Calculated properties

[DFT-r2SCAN] AlZnTi (#187): avg. Bader vol. (Ti) = 12.0 Å^3, avg. Bader vol. (Zn) = 20.5 Å^3, avg. Bader vol. (Al) = 13.4 Å^3
[DFT-r2SCAN] RuLa (#62): reflectance at 450 nm = 54 %, reflectance at 550 nm = 54 %, reflectance at 633 nm = 56 %, reflectance at 650 nm = 56 %
[r2SCAN shifted to the HSE06 gap] MoNpNa₂O₆ (#14): refractive index in the long-wavelength limit = 2.60, ε_∞ = 6.76, refractive index at 589 nm = 3.45, Δn (long-wavelength limit) = 0.085, birefringence at 589 nm = 1.200, direct absorption onset at α = 1 μm⁻¹ = 1.74 eV
[DFT-HSE06] MnNaP₂O₇ (#4): size of the largest magnetic moment inside any manganese atomic sphere = 3.37 μB
[r2SCAN+U+rVV10] CoCaKCl₅ (#15): magnetization M = 0.00 Bohr magnetons per atom
[r2SCAN+rVV10] BiInLa₄O (#63): Bader partial charge averaged over La sites = 1.26 e, Bader partial charge averaged over In sites = -1.85 e, Bader partial charge averaged over Bi sites = -1.76 e, Bader partial charge averaged over O sites = -1.43 e
[DFT-r2SCAN] PtNi₁₂Co₃ (#123): volumetric mass density = 10.2 g cm⁻³
[r2SCAN+rVV10] RuCs₃Cl₆ (#12): spin splitting between the valence band edges = 0.36 eV, opposite-spin conduction band edge above the CBM = 1.24 eV
[r2SCAN+U] WP2O7 (P21): shear modulus μ = 34.9 GPa, modulus of elasticity in tension = 89.6 GPa, Poisson's coefficient ν = 0.28, volumetric mass density = 4.29 g cm⁻³, inverse volume compressibility = 57.8 GPa, A_U = 5.4
[DFT-r2SCAN] Pt₂MgCaP₂ (#26): plasma frequency = 1.88 eV, Fermi-surface rms average of v_F = 3.92 ×10⁵ m/s, resistivity–mean free path product (ρλ) = 59.1 ×10⁻¹⁶ Ω m², smallest intraband plasma frequency = 1.40 eV, ħω_p (max) = 2.55 eV, ρ × λ (best axis) = 33.4 ×10⁻¹⁶ Ω m²
[DFT-HSE06] USn2Se4 (Pbam): theoretical min. direct gap = 1.57 eV
[DFT-r2SCAN] Ba4MgAu (P21/m): normalized volume derivative of the magnetic moment, (V/M)(dM/dV) = 1.67, inverse volume compressibility = 12.5 GPa
[r2SCAN shifted to the HSE06 gap] BaSiO3 (C2/c): direct absorption onset at α = 1 μm⁻¹ = 7.01 eV, theoretical energy difference ΔE (absorption onset minus band gap) = 0.73 eV, direct absorption onset at α = 10 μm⁻¹ = 7.66 eV, direct optical absorption coefficient α at λ = 589 nm = 0.00 per μm, theoretical maximum power conversion efficiency of a 0.5 μm thick solar cell from direct absorption = 0.0 %
[DFT-r2SCAN] TcPuB₄ (#55): Bader partial charge averaged over Pu sites = 1.55 e, Bader partial charge averaged over Tc sites = 0.39 e, Bader partial charge averaged over B sites = -0.48 e
[DFT-r2SCAN] Co₅Y₁₂Sb (#71), antimony-121 Mössbauer spectra: Sb isomer shift relative to InSb = 1.56 mm/s, eQV_zz(Sb) = -1.38 mm/s, main component V_zz of the EFG tensor at Sb = 3.15 ×10²¹ V/m², quadrupole asymmetry parameter for antimony = 0.40
[DFT-r2SCAN] Zn₂Rh₃Ti (#123): titanium 3d density of states at the Fermi energy per eV per titanium atom = 0.36, rhodium 4d density of states at the Fermi energy per eV per rhodium atom = 0.38, zinc 3d density of states at the Fermi energy per eV per zinc atom = 0.013